Simulation summary

Calculations on the initial uptake of Mo(C6H6)2 after the inhibitor bis(dimethylamino)dimethylsilane (100 Pa; a layer with a one-molecule gap in each cell wherever it stays) on bare Mo(110) versus amorphous SiO2 with 4.1 OH per nm² (precursor at 10 Pa) with transition-state theory on r²SCAN+rVV10 (no better than guessing on published processes) (remark: this method missed its lab check on sticking probabilities; first steps on ideal surfaces, not a film's selectivity; one patch of a glass that a learned potential made; the slab has a lower form; this approach missed its lab check on selectivity; uptake on Mo(110) may be too high; uptake on SiO2 is rough) yield a log10 of the uptake rate ratio of Mo(110) to SiO$_2$ at 150 °C of 19.6 and a log10 of the uptake rate ratio of Mo(110) to SiO$_2$ at 250 °C of 16.8.